Relaxed structures from a DFT study of Ge at the coincidence interface of Mo(110) with β-Si3N4(0001)

They can include metastable forms and reference structures, such as a clean host or a free molecule. Learned potentials proposed many of the starting structures, and made any amorphous part.

A periodic cell (GeMo89N64Si48), relaxed in r2SCAN with the first 43 atoms held:
202
Lattice="0 7.7175 0 -13.6428 0 0 -1.589 -1.1952 25.0863" pbc="T T T"
Mo -8.42 0.877 0.298
Mo -11.044 1.123 0.42
Mo -5.679 1.087 0.377
Mo -12.134 3.573 0.398
Mo -6.43 3.648 0.365
Mo -1.152 3.65 0.389
Mo -9.145 3.692 0.401
Mo -12.894 6.326 0.419
Mo -1.97 6.362 0.403
Mo -0.095 1.065 0.539
Mo -3.803 3.901 0.468
Mo -4.747 6.328 0.488
Mo -2.956 1.171 0.599
Mo -10.226 6.048 0.669
Mo -7.429 6.262 0.733
N -11.529 1.501 22.033
N -2.222 1.028 22.066
N -6.637 1.457 22.091
Si -14.833 2.458 22.116
N -9.056 4.964 22.099
N -4.761 5.199 22.065
N -13.46 5.405 22.12
Si -10.848 -0.092 22.189
Si -8.401 1.648 22.213
Si -4.013 3.615 22.18
N -2.261 3.849 22.215
Si -1.586 5.47 22.223
Si -7.99 6.339 22.232
N -9.079 0.025 22.329
N -4.514 -0.034 23.431
Si -12.052 2.371 23.426
N -13.751 2.521 23.428
Si -2.784 0.249 23.51
Si -5.623 1.343 23.496
Si -12.49 5.491 23.542
Si -5.175 6.053 23.508
N -11.491 -0.788 23.635
N -8.998 2.539 23.582
N -4.45 2.666 23.573
N -11.335 4.028 23.596
Si -9.538 4.213 23.588
N -6.906 6.341 23.62
N -2.11 6.243 23.74
Mo -10.163 2.346 2.571
Mo -7.419 2.389 2.603
Mo -0.182 4.965 2.596
Mo -11.993 7.504 2.637
Mo -6.506 -0.116 2.718
Mo -12.914 2.382 2.696
Mo -4.714 2.43 2.675
Mo -1.988 2.439 2.653
Mo -11.088 4.898 2.677
Mo -8.317 4.912 2.741
Mo -5.604 4.957 2.724
Mo -2.895 5.002 2.679
Mo -9.256 7.536 2.681
Mo -3.822 7.547 2.678
Mo -1.084 7.528 2.669
Mo -13.832 1.095 4.874
Mo -11.086 1.078 4.889
Mo -8.363 1.095 4.875
Mo -5.623 1.105 4.893
Mo -2.904 1.101 4.911
Mo -12.006 3.641 4.877
Mo -9.267 3.645 4.881
Mo -6.528 3.656 4.911
Mo -3.803 3.675 4.911
Mo -1.089 3.68 4.901
Mo -12.912 6.231 4.876
Mo -10.183 6.23 4.887
Mo -7.449 6.238 4.922
Mo -4.727 6.24 4.92
Mo -1.999 6.246 4.9
Mo -12.023 -0.2 7.085
Mo -9.271 -0.203 7.108
Mo -6.542 -0.199 7.149
Mo -3.813 -0.193 7.144
Mo -1.095 -0.201 7.135
Mo -12.93 2.366 7.099
Mo -10.178 2.353 7.092
Mo -7.454 2.38 7.125
Mo -4.722 2.383 7.137
Mo -2.014 2.38 7.13
Mo -13.846 4.936 7.109
Mo -11.103 4.932 7.088
Mo -8.364 4.932 7.1
Mo -5.624 4.954 7.151
Mo -2.914 4.964 7.158
Mo -5.658 1.037 9.325
Mo -13.865 1.118 9.339
Mo -11.113 1.077 9.295
Mo -8.363 1.077 9.341
Mo -12.024 3.585 9.289
Mo -9.31 3.652 9.344
Mo -6.578 3.676 9.314
Mo -12.912 6.188 9.298
Mo -10.173 6.206 9.252
Mo -2.93 1.062 9.381
Mo -3.826 3.672 9.4
Mo -1.124 3.655 9.372
Mo -7.464 6.204 9.357
Mo -2.04 6.244 9.411
Mo -4.767 6.222 9.451
Mo -12.014 -0.29 11.361
Mo -9.268 -0.214 11.435
Mo -4.784 2.408 11.389
Ge -11.089 4.849 11.433
Mo -13.694 4.933 11.437
Mo -1.039 -0.182 11.523
Mo -7.456 2.4 11.493
Mo -6.534 -0.11 11.637
Mo -12.896 2.329 11.577
Mo -10.231 2.261 11.551
Mo -8.408 4.827 11.625
Mo -2.087 2.263 11.731
Mo -5.703 5.025 11.659
Mo -2.873 4.993 11.662
Mo -3.813 -0.077 11.786
N -2.328 0.669 13.126
N -11.492 1.561 13.413
N -2.35 3.644 13.367
Si -10.95 -0.134 13.547
N -6.784 1.337 13.452
Si -4.098 3.525 13.503
N -4.661 5.196 13.497
Si -1.319 6.113 13.456
Si -8.524 1.606 13.599
Si -14.285 3.364 13.591
N -8.861 4.945 13.622
Si -7.944 6.39 13.617
N -9.174 -0.032 13.659
N -13.638 5.012 13.765
N -4.56 0.039 14.697
Si -2.804 0.268 14.801
Si -5.686 1.411 14.836
Si -11.99 2.325 14.899
N -11.305 3.94 14.871
Si -9.549 4.11 14.933
Si -5.213 6.123 14.871
N -13.743 2.513 14.993
N -8.907 2.486 15.031
N -4.605 2.786 14.98
Si -12.409 5.276 14.986
N -6.948 6.358 15.037
N -2.011 6.446 14.988
N -11.457 6.737 14.983
N -2.294 1.1 16.278
N -6.61 1.447 16.349
Si -1.198 2.479 16.334
N -2.255 3.895 16.286
N -4.743 5.296 16.348
Si -10.844 -0.161 16.408
N -9.08 0.01 16.406
N -11.556 1.448 16.357
Si -8.368 1.623 16.427
Si -4.023 3.684 16.36
N -9.071 4.925 16.409
N -13.407 5.329 16.428
Si -1.526 5.503 16.372
Si -8.008 6.325 16.431
N -4.546 0.031 17.733
Si -2.787 0.226 17.739
Si -5.599 1.448 17.773
Si -12.092 2.292 17.78
N -13.866 2.428 17.789
N -4.533 2.855 17.806
N -11.372 3.902 17.813
Si -9.605 4.084 17.832
Si -5.26 6.135 17.79
N -2.032 6.348 17.813
N -8.849 2.488 17.858
Si -12.418 5.321 17.85
N -7.023 6.304 17.866
N -11.356 6.73 17.855
N -2.275 1.041 19.202
N -11.592 1.451 19.221
N -6.587 1.473 19.228
Si -1.218 2.457 19.221
N -2.261 3.878 19.241
N -4.779 5.274 19.23
Si -10.831 -0.14 19.288
N -9.071 0.033 19.325
Si -8.351 1.643 19.295
Si -4.02 3.681 19.255
N -9.089 4.922 19.269
N -13.422 5.359 19.278
Si -1.552 5.492 19.273
Si -8.024 6.329 19.306
Si -2.794 0.195 20.644
Si -12.098 2.327 20.63
N -13.863 2.455 20.646
N -11.355 -0.958 20.742
N -4.555 0.009 20.677
Si -5.601 1.432 20.664
N -8.858 2.488 20.732
N -4.516 2.817 20.691
N -11.379 3.937 20.721
Si -9.602 4.091 20.707
Si -12.424 5.358 20.706
Si -5.273 6.111 20.673
N -7.03 6.317 20.741
N -2.068 6.31 20.73

A periodic cell (GeMo89N64Si48), relaxed in r2SCAN with the first 43 atoms held:
202
Lattice="0 7.7175 0 -13.6428 0 0 -1.589 -1.1952 25.0863" pbc="T T T"
Mo -8.42 0.877 0.298
Mo -11.044 1.123 0.42
Mo -5.679 1.087 0.377
Mo -12.134 3.573 0.398
Mo -6.43 3.648 0.365
Mo -1.152 3.65 0.389
Mo -9.145 3.692 0.401
Mo -12.894 6.326 0.419
Mo -1.97 6.362 0.403
Mo -0.095 1.065 0.539
Mo -3.803 3.901 0.468
Mo -4.747 6.328 0.488
Mo -2.956 1.171 0.599
Mo -10.226 6.048 0.669
Mo -7.429 6.262 0.733
N -11.529 1.501 22.033
N -2.222 1.028 22.066
N -6.637 1.457 22.091
Si -14.833 2.458 22.116
N -9.056 4.964 22.099
N -4.761 5.199 22.065
N -13.46 5.405 22.12
Si -10.848 -0.092 22.189
Si -8.401 1.648 22.213
Si -4.013 3.615 22.18
N -2.261 3.849 22.215
Si -1.586 5.47 22.223
Si -7.99 6.339 22.232
N -9.079 0.025 22.329
N -4.514 -0.034 23.431
Si -12.052 2.371 23.426
N -13.751 2.521 23.428
Si -2.784 0.249 23.51
Si -5.623 1.343 23.496
Si -12.49 5.491 23.542
Si -5.175 6.053 23.508
N -11.491 -0.788 23.635
N -8.998 2.539 23.582
N -4.45 2.666 23.573
N -11.335 4.028 23.596
Si -9.538 4.213 23.588
N -6.906 6.341 23.62
N -2.11 6.243 23.74
Mo -10.146 2.358 2.58
Mo -7.404 2.404 2.605
Mo -13.803 4.976 2.601
Mo -11.973 7.518 2.643
Mo -6.495 -0.105 2.724
Mo -12.897 2.394 2.7
Mo -4.699 2.441 2.679
Mo -1.967 2.448 2.657
Mo -11.072 4.91 2.687
Mo -8.305 4.926 2.749
Mo -5.589 4.968 2.725
Mo -2.88 5.014 2.678
Mo -9.243 7.55 2.682
Mo -1.066 7.539 2.673
Mo -3.806 7.56 2.679
Mo -13.788 1.122 4.887
Mo -11.054 1.103 4.898
Mo -8.338 1.115 4.892
Mo -5.597 1.126 4.895
Mo -2.871 1.126 4.908
Mo -11.974 3.669 4.893
Mo -9.237 3.666 4.897
Mo -6.501 3.679 4.919
Mo -3.768 3.702 4.914
Mo -1.058 3.704 4.905
Mo -12.878 6.255 4.887
Mo -10.153 6.252 4.904
Mo -7.423 6.259 4.922
Mo -4.699 6.261 4.924
Mo -1.958 6.272 4.901
Mo -11.966 -0.171 7.118
Mo -9.225 -0.166 7.122
Mo -6.502 -0.16 7.141
Mo -3.769 -0.159 7.137
Mo -1.061 -0.156 7.138
Mo -12.876 2.409 7.12
Mo -10.138 2.398 7.115
Mo -7.4 2.414 7.13
Mo -4.669 2.418 7.131
Mo -1.956 2.417 7.13
Mo -13.782 4.978 7.141
Mo -11.059 4.97 7.122
Mo -8.316 4.97 7.142
Mo -2.865 4.997 7.141
Mo -5.581 4.993 7.154
Mo -11.058 1.142 9.329
Mo -8.31 1.129 9.343
Mo -13.796 1.162 9.342
Mo -9.228 3.694 9.335
Mo -12.86 6.267 9.331
Mo -5.591 1.076 9.356
Mo -2.881 1.118 9.382
Mo -11.936 3.665 9.383
Mo -6.473 3.685 9.367
Mo -3.734 3.722 9.39
Mo -1.055 3.726 9.377
Mo -10.144 6.231 9.359
Mo -7.395 6.261 9.362
Mo -4.699 6.256 9.399
Mo -1.961 6.281 9.389
Mo -9.167 -0.152 11.408
Mo -1.04 -0.166 11.541
Mo -12.008 -0.128 11.467
Mo -7.428 2.422 11.515
Ge -4.759 2.448 11.453
Mo -13.582 4.971 11.499
Mo -3.739 -0.108 11.649
Mo -12.905 2.363 11.58
Mo -10.168 2.353 11.596
Mo -8.296 4.847 11.562
Mo -10.958 5.034 11.599
Mo -5.626 5.111 11.606
Mo -6.443 -0.081 11.668
Mo -1.998 2.277 11.651
Mo -2.856 5.053 11.66
N -2.385 0.674 13.098
N -11.57 1.405 13.328
N -2.425 3.606 13.282
N -6.821 1.318 13.465
Si -4.135 3.543 13.537
N -9.162 4.977 13.521
N -4.689 5.16 13.528
Si -1.316 6.147 13.47
Si -10.915 -0.323 13.57
Si -8.557 1.591 13.587
Si -14.351 3.346 13.566
Si -8.043 6.33 13.582
N -9.191 -0.046 13.67
N -13.695 4.989 13.796
N -4.625 -0.001 14.733
Si -2.868 0.253 14.781
Si -5.737 1.369 14.845
Si -12.07 2.215 14.834
N -11.384 3.84 14.84
Si -9.634 4.068 14.904
Si -5.275 6.085 14.868
N -13.815 2.456 14.952
N -8.934 2.473 15.022
N -4.64 2.741 14.96
Si -12.46 5.199 15.012
N -7.032 6.26 14.99
N -2.048 6.444 14.988
N -11.476 6.645 15.023
N -2.352 1.083 16.269
N -11.616 1.393 16.324
Si -1.247 2.449 16.316
N -2.298 3.876 16.258
N -4.797 5.261 16.345
Si -10.881 -0.203 16.42
N -9.121 -0.014 16.404
N -6.65 1.417 16.355
Si -8.408 1.601 16.424
Si -4.064 3.657 16.354
N -9.135 4.895 16.377
N -13.452 5.288 16.446
Si -1.57 5.486 16.368
Si -8.061 6.288 16.413
N -4.582 0.005 17.738
Si -2.824 0.208 17.737
Si -5.63 1.422 17.776
Si -12.129 2.263 17.753
N -13.902 2.404 17.766
N -4.563 2.831 17.8
N -11.406 3.874 17.794
Si -9.64 4.062 17.82
Si -5.298 6.11 17.786
N -7.062 6.276 17.842
N -2.065 6.33 17.812
N -8.88 2.469 17.854
Si -12.45 5.294 17.86
N -11.386 6.702 17.869
N -2.297 1.028 19.195
N -11.616 1.438 19.204
N -6.608 1.46 19.232
Si -1.238 2.441 19.213
Si -4.041 3.666 19.249
N -2.282 3.864 19.229
N -4.805 5.257 19.224
Si -10.853 -0.153 19.29
N -9.092 0.022 19.32
Si -8.372 1.631 19.295
N -9.113 4.908 19.254
N -13.444 5.343 19.287
Si -1.574 5.479 19.274
Si -8.047 6.315 19.297
Si -2.804 0.19 20.647
Si -12.107 2.319 20.622
N -13.874 2.447 20.635
N -11.365 -0.964 20.746
N -4.565 0.001 20.675
Si -5.61 1.425 20.665
N -8.867 2.483 20.73
N -4.525 2.811 20.69
N -11.388 3.93 20.713
Si -9.611 4.087 20.707
Si -12.433 5.351 20.708
Si -5.283 6.102 20.67
N -7.042 6.309 20.729
N -2.079 6.304 20.729

A periodic cell (GeMo89N64Si48), relaxed in r2SCAN with the first 43 atoms held:
202
Lattice="0 7.7175 0 -13.6428 0 0 -1.589 -1.1952 25.0863" pbc="T T T"
Mo -8.42 0.877 0.298
Mo -11.044 1.123 0.42
Mo -5.679 1.087 0.377
Mo -12.134 3.573 0.398
Mo -6.43 3.648 0.365
Mo -1.152 3.65 0.389
Mo -9.145 3.692 0.401
Mo -12.894 6.326 0.419
Mo -1.97 6.362 0.403
Mo -0.095 1.065 0.539
Mo -3.803 3.901 0.468
Mo -4.747 6.328 0.488
Mo -2.956 1.171 0.599
Mo -10.226 6.048 0.669
Mo -7.429 6.262 0.733
N -11.529 1.501 22.033
N -2.222 1.028 22.066
N -6.637 1.457 22.091
Si -14.833 2.458 22.116
N -9.056 4.964 22.099
N -4.761 5.199 22.065
N -13.46 5.405 22.12
Si -10.848 -0.092 22.189
Si -8.401 1.648 22.213
Si -4.013 3.615 22.18
N -2.261 3.849 22.215
Si -1.586 5.47 22.223
Si -7.99 6.339 22.232
N -9.079 0.025 22.329
N -4.514 -0.034 23.431
Si -12.052 2.371 23.426
N -13.751 2.521 23.428
Si -2.784 0.249 23.51
Si -5.623 1.343 23.496
Si -12.49 5.491 23.542
Si -5.175 6.053 23.508
N -11.491 -0.788 23.635
N -8.998 2.539 23.582
N -4.45 2.666 23.573
N -11.335 4.028 23.596
Si -9.538 4.213 23.588
N -6.906 6.341 23.62
N -2.11 6.243 23.74
Mo -10.156 2.346 2.577
Mo -7.411 2.388 2.602
Mo -0.172 4.963 2.605
Mo -11.984 7.505 2.644
Mo -6.502 -0.119 2.724
Mo -12.905 2.38 2.697
Mo -4.706 2.428 2.676
Mo -1.975 2.434 2.662
Mo -11.081 4.901 2.681
Mo -8.314 4.913 2.745
Mo -5.596 4.956 2.726
Mo -2.887 5 2.677
Mo -9.25 7.535 2.686
Mo -3.811 7.545 2.682
Mo -1.075 7.526 2.673
Mo -13.808 1.093 4.89
Mo -11.074 1.08 4.898
Mo -8.359 1.092 4.89
Mo -5.608 1.103 4.893
Mo -2.885 1.098 4.913
Mo -11.994 3.64 4.897
Mo -9.251 3.645 4.885
Mo -6.518 3.658 4.914
Mo -3.783 3.673 4.916
Mo -1.074 3.674 4.902
Mo -12.896 6.227 4.886
Mo -10.172 6.227 4.897
Mo -7.435 6.24 4.922
Mo -4.71 6.237 4.92
Mo -1.975 6.241 4.912
Mo -11.992 -0.211 7.11
Mo -9.254 -0.204 7.119
Mo -6.524 -0.197 7.147
Mo -3.786 -0.194 7.144
Mo -1.075 -0.196 7.133
Mo -12.898 2.371 7.126
Mo -10.17 2.358 7.109
Mo -7.425 2.376 7.119
Mo -4.694 2.383 7.131
Mo -13.814 4.931 7.134
Mo -11.078 4.924 7.113
Mo -8.361 4.942 7.129
Mo -5.6 4.955 7.15
Mo -1.972 2.375 7.151
Mo -2.882 4.96 7.162
Mo -5.626 1.023 9.325
Mo -11.068 1.085 9.347
Mo -8.344 1.096 9.334
Mo -9.242 3.645 9.32
Mo -6.532 3.674 9.305
Mo -12.906 6.193 9.276
Mo -13.805 1.112 9.38
Mo -2.903 1.062 9.377
Mo -11.962 3.609 9.368
Mo -3.787 3.665 9.395
Mo -1.076 3.668 9.411
Mo -10.183 6.187 9.359
Mo -7.437 6.213 9.363
Mo -4.736 6.222 9.437
Mo -2.01 6.235 9.419
Ge -12.109 -0.319 11.384
Mo -9.242 -0.193 11.401
Mo -4.753 2.39 11.38
Mo -1.08 -0.193 11.523
Mo -7.404 2.398 11.487
Mo -13.543 4.933 11.494
Mo -6.527 -0.111 11.627
Mo -12.895 2.313 11.627
Mo -10.222 2.359 11.584
Mo -8.319 4.812 11.568
Mo -10.925 4.895 11.576
Mo -5.672 5.026 11.641
Mo -2.057 2.268 11.733
Mo -2.881 4.993 11.662
Mo -3.801 -0.092 11.793
N -2.348 0.672 13.138
N -11.496 1.607 13.431
N -2.352 3.645 13.364
Si -1.388 6.086 13.447
Si -10.959 -0.059 13.525
N -6.801 1.328 13.451
Si -4.103 3.517 13.497
N -9.132 5 13.517
N -4.662 5.186 13.496
N -9.208 0.001 13.645
Si -8.532 1.633 13.578
Si -14.291 3.363 13.595
Si -8.042 6.373 13.568
N -13.665 5.029 13.768
N -4.598 0.024 14.695
Si -2.835 0.263 14.806
Si -5.706 1.407 14.828
Si -5.26 6.105 14.848
Si -12.018 2.344 14.914
N -11.357 3.963 14.887
Si -9.606 4.122 14.911
N -11.511 6.779 14.927
N -13.766 2.519 15.003
N -8.913 2.519 15.015
N -4.617 2.777 14.973
Si -12.452 5.304 14.99
N -7.02 6.293 14.978
N -2.044 6.442 14.992
N -2.318 1.098 16.281
N -6.631 1.441 16.341
Si -1.226 2.48 16.338
N -2.28 3.898 16.289
N -4.785 5.291 16.334
Si -10.87 -0.146 16.386
N -9.106 0.023 16.381
N -11.573 1.462 16.358
Si -8.387 1.638 16.412
Si -4.049 3.685 16.353
N -9.114 4.937 16.385
N -13.434 5.351 16.433
Si -1.557 5.507 16.376
Si -8.041 6.328 16.407
N -4.567 0.029 17.729
Si -2.809 0.227 17.744
Si -5.617 1.447 17.768
Si -12.113 2.299 17.785
N -13.886 2.431 17.789
N -8.862 2.498 17.848
N -4.553 2.855 17.801
N -11.393 3.909 17.811
Si -9.626 4.091 17.821
Si -12.437 5.33 17.849
Si -5.285 6.134 17.78
N -7.049 6.307 17.841
N -2.057 6.348 17.819
N -11.373 6.738 17.834
N -2.289 1.042 19.204
N -11.603 1.455 19.217
N -6.599 1.474 19.225
Si -1.232 2.458 19.224
N -2.275 3.879 19.241
N -4.799 5.274 19.221
Si -10.842 -0.137 19.277
N -9.083 0.039 19.31
Si -8.363 1.649 19.288
Si -4.035 3.682 19.251
N -9.103 4.926 19.259
N -13.434 5.365 19.279
Si -1.566 5.493 19.275
Si -8.037 6.333 19.295
Si -2.801 0.196 20.648
Si -12.103 2.328 20.632
N -13.868 2.456 20.644
N -11.359 -0.956 20.734
N -4.563 0.008 20.674
Si -5.608 1.433 20.662
N -8.862 2.49 20.729
N -4.523 2.819 20.689
N -11.384 3.938 20.718
Si -9.607 4.094 20.705
Si -12.429 5.36 20.704
Si -5.28 6.11 20.67
N -7.038 6.318 20.731
N -2.076 6.31 20.732

A periodic cell (GeMo89N64Si48), relaxed in r2SCAN with the first 43 atoms held:
202
Lattice="0 7.7175 0 -13.6428 0 0 -1.589 -1.1952 25.0863" pbc="T T T"
Mo -8.42 0.877 0.298
Mo -11.044 1.123 0.42
Mo -5.679 1.087 0.377
Mo -12.134 3.573 0.398
Mo -6.43 3.648 0.365
Mo -1.152 3.65 0.389
Mo -9.145 3.692 0.401
Mo -12.894 6.326 0.419
Mo -1.97 6.362 0.403
Mo -0.095 1.065 0.539
Mo -3.803 3.901 0.468
Mo -4.747 6.328 0.488
Mo -2.956 1.171 0.599
Mo -10.226 6.048 0.669
Mo -7.429 6.262 0.733
N -11.529 1.501 22.033
N -2.222 1.028 22.066
N -6.637 1.457 22.091
Si -14.833 2.458 22.116
N -9.056 4.964 22.099
N -4.761 5.199 22.065
N -13.46 5.405 22.12
Si -10.848 -0.092 22.189
Si -8.401 1.648 22.213
Si -4.013 3.615 22.18
N -2.261 3.849 22.215
Si -1.586 5.47 22.223
Si -7.99 6.339 22.232
N -9.079 0.025 22.329
N -4.514 -0.034 23.431
Si -12.052 2.371 23.426
N -13.751 2.521 23.428
Si -2.784 0.249 23.51
Si -5.623 1.343 23.496
Si -12.49 5.491 23.542
Si -5.175 6.053 23.508
N -11.491 -0.788 23.635
N -8.998 2.539 23.582
N -4.45 2.666 23.573
N -11.335 4.028 23.596
Si -9.538 4.213 23.588
N -6.906 6.341 23.62
N -2.11 6.243 23.74
Mo -10.152 2.362 2.578
Mo -7.404 2.406 2.601
Mo -0.166 4.98 2.604
Mo -11.98 7.522 2.644
Mo -6.496 -0.103 2.719
Mo -12.901 2.397 2.696
Mo -4.698 2.443 2.674
Mo -1.967 2.449 2.66
Mo -11.077 4.914 2.684
Mo -8.308 4.931 2.745
Mo -5.587 4.972 2.722
Mo -2.879 5.015 2.676
Mo -1.07 7.542 2.67
Mo -9.246 7.555 2.679
Mo -3.803 7.559 2.682
Mo -13.795 1.124 4.894
Mo -11.065 1.112 4.894
Mo -8.345 1.119 4.882
Mo -5.592 1.132 4.888
Mo -2.87 1.127 4.911
Mo -11.988 3.676 4.893
Mo -9.243 3.676 4.885
Mo -6.502 3.686 4.907
Mo -3.766 3.703 4.912
Mo -1.06 3.708 4.906
Mo -12.889 6.259 4.887
Mo -10.168 6.263 4.899
Mo -7.419 6.271 4.912
Mo -4.695 6.266 4.917
Mo -1.961 6.273 4.913
Mo -11.979 -0.153 7.122
Mo -9.232 -0.158 7.104
Mo -6.509 -0.152 7.145
Mo -3.765 -0.155 7.147
Mo -1.054 -0.148 7.142
Mo -12.884 2.422 7.126
Mo -10.149 2.41 7.086
Mo -7.397 2.419 7.102
Mo -4.673 2.422 7.124
Mo -1.958 2.423 7.146
Mo -11.067 4.987 7.116
Mo -8.328 4.996 7.099
Mo -5.577 4.997 7.139
Mo -13.783 4.986 7.164
Mo -2.865 5.003 7.16
Mo -11.063 1.12 9.313
Mo -8.326 1.15 9.316
Mo -5.611 1.071 9.315
Mo -9.199 3.729 9.265
Mo -6.501 3.723 9.287
Mo -12.863 6.28 9.34
Mo -2.876 1.113 9.375
Mo -13.804 1.188 9.389
Mo -11.927 3.682 9.376
Mo -3.765 3.715 9.392
Mo -1.059 3.726 9.401
Mo -10.156 6.264 9.357
Mo -7.417 6.257 9.355
Mo -4.706 6.269 9.434
Mo -1.979 6.288 9.434
Mo -9.194 -0.07 11.388
Mo -4.732 2.42 11.37
Ge -10.133 2.538 11.394
Mo -12.041 -0.091 11.527
Mo -7.374 2.436 11.498
Mo -8.296 4.854 11.541
Mo -13.568 4.996 11.513
Mo -1.029 -0.169 11.555
Mo -6.489 -0.093 11.612
Mo -12.842 2.403 11.599
Mo -10.945 5.11 11.604
Mo -2.034 2.3 11.716
Mo -2.867 5.004 11.665
Mo -5.66 5.057 11.653
Mo -3.79 -0.031 11.77
N -2.335 0.688 13.142
N -6.741 1.297 13.443
N -2.359 3.656 13.364
N -11.824 1.155 13.452
Si -4.102 3.512 13.501
N -9.196 4.999 13.497
N -4.658 5.179 13.5
Si -1.344 6.1 13.476
Si -10.905 -0.364 13.617
N -9.18 -0.024 13.634
Si -8.458 1.563 13.553
Si -14.31 3.357 13.606
Si -8.033 6.323 13.552
N -13.663 5.001 13.798
N -4.585 0.003 14.717
Si -2.828 0.255 14.811
Si -5.679 1.387 14.839
N -11.388 3.759 14.824
Si -12.115 2.122 14.858
Si -9.646 4.046 14.872
Si -5.255 6.09 14.853
N -13.828 2.473 14.999
N -8.915 2.454 14.956
N -4.612 2.766 14.977
Si -12.435 5.147 15.028
N -7.022 6.25 14.967
N -2.025 6.44 15.007
N -11.407 6.555 15.063
N -2.341 1.084 16.295
N -6.633 1.417 16.333
Si -1.253 2.461 16.349
N -2.294 3.885 16.297
N -4.787 5.276 16.338
Si -10.864 -0.24 16.439
N -9.106 -0.032 16.388
N -11.623 1.344 16.353
Si -8.395 1.587 16.389
Si -4.056 3.671 16.359
N -9.122 4.864 16.353
Si -1.553 5.484 16.387
Si -8.05 6.265 16.393
N -13.438 5.269 16.456
N -4.578 0.01 17.738
Si -2.819 0.208 17.752
Si -5.625 1.429 17.769
Si -12.125 2.243 17.763
N -13.896 2.403 17.787
N -8.873 2.45 17.826
N -4.564 2.84 17.804
N -11.397 3.853 17.791
Si -9.63 4.044 17.804
Si -5.293 6.114 17.781
N -7.059 6.265 17.831
N -2.052 6.334 17.825
Si -12.439 5.274 17.87
N -11.366 6.674 17.89
N -2.298 1.03 19.207
N -11.611 1.426 19.216
N -6.606 1.458 19.225
Si -1.236 2.442 19.226
N -2.28 3.864 19.243
N -9.103 4.893 19.242
N -4.801 5.261 19.222
Si -10.846 -0.164 19.299
N -9.088 0.013 19.317
Si -8.37 1.622 19.282
Si -4.04 3.668 19.252
N -13.439 5.334 19.294
Si -1.569 5.477 19.282
Si -8.043 6.305 19.287
Si -12.104 2.316 20.624
N -13.87 2.446 20.643
N -4.567 0.001 20.677
Si -2.805 0.189 20.652
Si -5.612 1.426 20.661
N -8.865 2.477 20.722
N -4.528 2.812 20.692
N -11.383 3.927 20.713
Si -9.605 4.083 20.701
Si -12.429 5.347 20.712
Si -5.284 6.102 20.668
N -7.042 6.305 20.725
N -2.078 6.304 20.734
N -11.359 -0.971 20.754
